{"compound": "WSe2 (monolayer)", "system": "one impact of a neutral 25 eV Xe atom, incident along the normal, aimed at a point 0.1 Å from the highest W atom, on a line that passes 1.84 Å from Se at the top and 1.87 Å from Se at the top, slab at 0 K, at the moment of the greatest force on the projectile", "method": "r2SCAN molecular dynamics", "remark": "one trajectory, not a mean", "F_net on the projectile [eV/Å]": 21.0, "separation between the projectile and its nearest Se neighbour [angstrom]": 2.31, "projectile depth below the topmost host atom (negative if above) [angstrom]": -1.02, "kinetic energy of the projectile [eV]": 7.26}
{"compound": "α-cristobalite SiO2(101) with 4.9 silicon–hydrogen bonds per nm²", "system": "one impact of a neutral 25 eV Ar atom, incident along the normal, aimed at a point 0.1 Å from the highest Si atom, on a line that passes 0.68 Å from H 1.3 Å above the top and 0.10 Å from Si at the top, slab at 0 K, at the moment of the greatest force on the projectile", "method": "r2SCAN molecular dynamics", "remark": "one trajectory, not a mean", "F_net on the projectile [eV/Å]": 35.0, "separation between the projectile and its nearest Si neighbour [angstrom]": 1.56, "projectile depth below the topmost host atom (negative if above) [angstrom]": -1.20}